First-principles data

NaInSn2 (P212121) | r²SCANh | volume: 30 Å³ per atom
Bi2O2(BO3) (Cmc21) | r2SCAN meta-GGA | magnetic moment: 0.0 μB per atom
YWN2 (Pnma), (110) slab | r²SCAN+rVV10 | surface energy: 2.5 J/m²
BaPo (Fm-3m) | Boltzmann equation in the hybrid HSE06 | share of the lattice thermal conductivity that is tunnelling between modes at 300 K by the Boltzmann equation in HSE06: 0.76 % | ratio of the best direction's lattice thermal conductivity to the worst's at 300 K by the Boltzmann equation in HSE06: 1.00 | lattice thermal conductivity in HSE06 at 300 K in the worst direction: 4.96 W/(m K) | mean width of the phonons, as a share of their frequency, at 300 K by the Boltzmann equation in HSE06: 1.24 % | mean lattice thermal conductivity at 300 K by the Boltzmann equation in HSE06: 4.96 W/(m K)